* Sn-substituted α-Ga2O3 (R-3c) ([Sn] = 2.6×10²¹ cm⁻³, 6.25% of Ga sites), regularly spaced neutral dopants, constrained to the pristine r2SCAN cell, no SO coupling: r2SCAN (remark: the same calculation in HSE06 missed its lab check) theoretical change in the band gap on doping (between the host-like band edges) -0.130 eV
* cubic SrTiO3 (Pm-3m) with Ta on 12.5% of the Ti sites (2.1×10²¹ cm⁻³), periodic array of neutral dopants, at the undoped r2SCAN lattice, no spin-orbit coupling: TASK on r2SCAN geometries (remark: the same calculation in HSE06 missed its lab check; forms that distort the whole host were lower) theoretical change in the band gap on doping (between the host-like band edges) 0.292 eV
* Sb-doped InP (F-43m, 6.25% of P sites substituted, 1.2×10²¹ cm⁻³), non-SOC calculation, ordered array of charge-neutral dopants, undoped r2SCAN+rVV10 cell parameters: r2SCAN (remark: the same calculation in HSE06 missed its lab check) theoretical change in the band gap on doping (between the host-like band edges) -0.051 eV
* cubic BN (F-43m) with Si on 3.12% of the N sites (2.7×10²¹ cm⁻³), periodic array of neutral dopants, at the undoped r2SCAN lattice, site symmetry 3m, no spin-orbit coupling: TASK on r2SCAN geometries (remark: not checked against measurements; another form is close in energy, and other methods may prefer it; other states lie between the host-like edges) theoretical change in the band gap on doping (between the host-like band edges) 0.409 eV
* 2H-MoSe2 (P63/mmc) with Si on 2.08% of the Se sites (6.7×10²⁰ cm⁻³), bulk layered crystal, periodic array of neutral dopants, at the undoped r2SCAN+rVV10 lattice, no spin-orbit coupling: r2SCAN on r2SCAN+rVV10 geometries (remark: not checked against measurements; other states lie between the host-like edges) theoretical change in the band gap on doping (between the host-like band edges) 0.069 eV
* anatase-phase TiO2 (space group I41/amd) with 3.12% of the Ti atoms replaced by Ge (9.1×10²⁰ cm⁻³), regularly spaced neutral dopants, constrained to the pristine r2SCAN cell, no SO coupling: TASK on r2SCAN geometries (remark: the same calculation in HSE06 missed its lab check) theoretical change in the band gap on doping (between the host-like band edges) 0.038 eV
* oxygen-doped 4H-SiC (P6_3mc) with [O_C] = 7.6×10²⁰ cm⁻³ (1.56% of that sublattice), neutral dopants periodically arranged on quasi-cubic sites (4 Si neighbors, C_s symmetry), undoped lattice constants from r2SCAN, SOC omitted: HSE06 on r2SCAN geometries (remark: not checked against measurements; another form is close in energy, and other methods may prefer it; other states lie between the host-like edges) theoretical change in the band gap on doping (between the host-like band edges) 0.063 eV, theoretical gap between the doped cell's filled and empty bands (at the sampled k-points) 2.022 eV
* Mg-doped GaAlAs2 (P-4m2, 6.25% of Al sites substituted, 6.8×10²⁰ cm⁻³), ordered alloy supercell, periodic charge-neutral doping, pristine r2SCAN lattice constants, SOC not included: HSE06 on r2SCAN geometries (remark: this method missed its lab check) theoretical change in the band gap on doping (between the host-like band edges) -0.056 eV
* GaAlAs2 (P-4m2) with Mg on 3.12% of the Ga sites (3.4×10²⁰ cm⁻³), ordered alloy, periodic array of neutral dopants, at the undoped r2SCAN lattice, no spin-orbit coupling: LAK on r2SCAN geometries (remark: the same calculation in HSE06 missed its lab check) theoretical change in the band gap on doping (between the host-like band edges) 0.002 eV
* bulk GaP (F-43m) in which 1.56% of the phosphorus sites are occupied by tellurium (impurity density 3.9×10²⁰ cm⁻³), regularly spaced neutral dopants, constrained to the pristine r2SCAN cell, no SO coupling: TASK on r2SCAN geometries (remark: the same calculation in HSE06 missed its lab check) theoretical change in the band gap on doping (between the host-like band edges) -0.034 eV
* Te-doped BP (F-43m, 6.25% of P sites substituted, 2.7×10²¹ cm⁻³), regularly spaced neutral dopants, constrained to the pristine r2SCAN cell, no SO coupling: HSE06 on r2SCAN geometries (remark: this method missed its lab check) theoretical change in the band gap on doping (between the host-like band edges) -0.149 eV
* Si-substituted α-Ga2O3 (R-3c) ([Si] = 1.3×10²¹ cm⁻³, 3.12% of Ga sites), regularly spaced neutral dopants, constrained to the pristine r2SCAN cell, no SO coupling: LAK on r2SCAN geometries (remark: the same calculation in HSE06 missed its lab check) theoretical change in the band gap on doping (between the host-like band edges) -0.066 eV
* Pmc21 MgZnO2 doped with 2.6×10^21 cm^-3 Cl on O sites (6.25% substitution), ordered alloy, periodic array of neutral dopants, site beside 2 Mg and 2 Zn, at the undoped r2SCAN lattice, site symmetry m, no spin-orbit coupling: TASK on r2SCAN geometries (remark: the same calculation in HSE06 missed its lab check; another form is close in energy, and other methods may prefer it) theoretical change in the band gap on doping (between the host-like band edges) 0.032 eV
* C2/m β-Ga2O3 with 4.17% Mn-for-Ga substitution (1.6×10²¹ dopants per cm³), ordered neutral dopants, site CN = 6 (O neighbors), undoped-host lattice (r2SCAN), site sym. m, w/o SOC: TASK on r2SCAN geometries (remark: not checked against measurements; another form is close in energy, and other methods may prefer it; other states lie between the host-like edges) theoretical change in the band gap on doping (between the host-like band edges) 0.104 eV
* BP (F-43m) with Sn on 1.56% of the B sites (6.7×10²⁰ cm⁻³), periodic array of neutral dopants, at the undoped r2SCAN lattice, no spin-orbit coupling: HSE06 on r2SCAN geometries (remark: this method missed its lab check) theoretical change in the band gap on doping (between the host-like band edges) -0.096 eV